Simulation summary

| crystal | space group | case | theory | remark | result |
|---|---|---|---|---|---|
| cubic Ir (iridium) | Fm-3m | free-standing (111) slab, 3.11 nm thick,, 14 atomic layers thick, top surface covered by an ordered hydrogen overlayer at 7.8 atoms nm⁻², T = 300 K, current ∥ [10-1], from atomic-sphere projections | r2SCAN | - | share of the ballistic conductance (layer 6 from the top) 7.2 %; share of the ballistic conductance (layer 7 from the top) 6.9 %; share of the ballistic conductance (layer 8 from the top) 7.0 %; share of the ballistic conductance (layer 9 from the top) 7.2 %; share of the ballistic conductance (layer 10 from the top) 7.1 %; share of the ballistic conductance (layer 11 from the top) 6.9 % |
| isolated neutral Cu–In diatomic system | - | lowest electronic state found, unrestricted calculation | scalar-relativistic ωB97M-V | unlike r2SCAN's | net number of unpaired spins (0.45 Å apart) 0.00; net number of unpaired spins (1.5 Å apart) 0.00 |
| amorphous phase of In-Ga-Zn-O with 3:1:1 cation stoichiometry | - | O atom (bonded to 3 In; 3.77 Å from the defect) at interstitial H (charge +1; as a hydroxyl; nearest metals In at 2.5 Å, In at 2.8 Å, In at 2.9 Å, In at 3.1 Å and In at 3.1 Å) | LAK on r2SCAN geometries | such values missed their lab check; a learned potential made the glass | quadrupole coupling C_Q of ¹⁷O 2.73 MHz |
| SiH<sub>3</sub>SiH<sub>2</sub>SiH<sub>2</sub> adsorption on Ni-terminated δ-Ni<sub>2</sub>Si(100), axes ordered b < a < c | - | - | rev-vdW-DF2 | an adsorbate has partly split | shortest bond from adsorbate Si to surface Ni 2.25 Å; shortest bond from adsorbate Si to surface Si 2.77 Å; shortest bond from adsorbate H to surface Ni 1.54 Å; longest Si-H bond length within the adsorbate 1.80 Å; longest Si-Si bond length within the adsorbate 2.93 Å |
| amorphous HfO2 with 6.7 OH per nm² | - | H2O adsorbed on a full inhibitor layer of butanethiol (bound by BuSH + OH* → C4H9S* + H2O; 3.3 per nm²), 1.19 nm² cell | ωB97M-V//r2SCAN+rVV10 | r2SCAN+rVV10 missed its lab check on layers' densities and losses; one patch of a glass that a learned potential made | molecular adsorption energy (negative if bound) -0.69 eV |
| regular hafnium-oxygen bond near the interface of amorphous HfO<sub>2</sub> on amorphous SiO<sub>2</sub> | - | 2.1 Å into the amorphous HfO2 from interface 1, total charge 0, reaction: among the atoms of Hf-O + H2O, a step that breaks Hf-O, Hf-O, Hf-O and O-H and forms Hf-O, Hf-O, Hf-O, Hf-O, Hf-O and O-H | HISS + transition-state theory with a kT/h prefactor | one path at one site in one model; a more direct path may be much lower; not checked against measurements | log10 of the zero-point-corrected forward rate per second (at 125 °C) -17.6; log10 of the zero-point-corrected forward rate per second (at 400 °C) -4.9; log10 of the zero-point-corrected reverse rate per second (at 125 °C) 1.9; log10 of the zero-point-corrected reverse rate per second (at 400 °C) 6.6 |
| adsorbed SiBr<sub>3</sub> on the silicon-terminated (210) surface of HfSi (indexed with b < c < a) | - | - | rev-vdW-DF2 | this method missed its lab check | formation energy (against HBr(g), SiH4(g) and H2(g)) -4.52 eV |
| polar Pca2₁ ZrO<sub>2</sub> containing Zn on 3.12% of cation sites together with compensating O-site vacancies on 1.56% of O sites | - | relaxed lattice parameters and positions (zero stress), one Zr<sub>31</sub>ZnO<sub>63</sub> SQS, no configurational averaging | r2SCAN+rVV10 | - | volume per cation site 33.91 Å³; mean polar displacement of the anions from their fluorite sites 0.271 Å |
| reaction MoO(OH)Cl<sub>2</sub>* + H* → MoOCl<sub>2</sub>* + H<sub>2</sub>O* on the Mo(111) surface | - | - | r2SCAN+rVV10//rev-vdW-DF2 | this method puts whole depositions too far uphill | reaction energy (each species adsorbed separately) 1.15 eV |
| V_O in an m-HfO<sub>2</sub>(010) stack with Mo(110) electrodes on both sides and 5.6 excess O/nm² | - | interface #2, 1.7 Å from the electrode's outermost atomic layer, first shell of 2 Hf and 2 Mo, 9.4×10¹³/cm² | LAK | one site in one model; only its sign was checked against measurements | shift of the electron barrier (positive if the effective work function rises) -0.06 eV |
| LaPtSi2 | Cmcm | r2SCAN structure, axes c < a < b | PBEsol + Boltzmann transport with a constant relaxation time | the same calculation in r2SCAN missed its lab check on Hall coefficients for a constant mean free path; so anisotropic that a polycrystal's value can lie far from the mean | ordinary weak-field Hall coefficient at 295 K (negative if electron-like) (field along a) 3.41 ×10⁻¹⁰ m³/C; ordinary weak-field Hall coefficient at 295 K (negative if electron-like) (field along b) 1.26 ×10⁻¹⁰ m³/C; ordinary weak-field Hall coefficient at 295 K (negative if electron-like) (field along c) 3.25 ×10⁻¹⁰ m³/C; ordinary weak-field Hall coefficient at 295 K (negative if electron-like) (averaged over directions) 2.64 ×10⁻¹⁰ m³/C |
| monoclinic zirconia | P2<sub>1</sub>/c | Si-for-Zr substitution, charge +1, spin 1/2, about C1 symmetry, nucleus: Zr with 7 O at 2.04 to 2.30 Å, 3.51 Å from the atom with the most spin | PBEsol on HSE06 geometries | the isotropic part lacks core polarization | axial ⁹¹Zr hyperfine coupling b (A∥ = a + 2b) -0.44 MHz |